{"compound": "tetragonal ordered InP₀.₂As₀.₈", "space_group": "I-4m2", "system": "uniaxially strained by +3% along [110]", "method": "PBEsol", "volume [Å³/atom]": 27.9}
{"compound": "monoclinic Ba₂BiTaO₆", "space_group": "C2/m", "method": "PBE", "energy relative to the R-3 structure [meV/atom]": -0.44}
{"compound": "Mg2HfZrO6", "space_group": "P4/mmm", "method": "MACE-MPA-0 (machine-learned potential)", "volume [Å³/atom]": 13.7}
{"compound": "trigonal Ta₃VS₇Se", "space_group": "P3m1", "method": "HSE06", "net moment [μB/atom]": 0.13}